* AlAuGeSe$_4$ [No. 5]: hybrid DFT (HSE06) CBM effective mass 0.17 m0
* SnTi$_2$Ca$_2$O$_8$ [No. 12]: DFT (r2SCAN) (remark: doubtful) CBM effective mass 2.21 m0
* Zr2TiS6 [C2/m]: r²SCAN+D3(BJ) (remark: doubtful) CBM effective mass 0.78 m0
* OsMo$_2$Te$_4$ [No. 2]: PBEsol+U CBM effective mass 0.75 m0